Simulation summary

With r2SCAN meta-GGA, we obtain for AlB2-type NbB2 (P6/mmm) a density of states within about 0.2 eV of the Fermi level of 0.334 states/eV per atom and a mean Fermi velocity of 8.441 10⁵ m/s.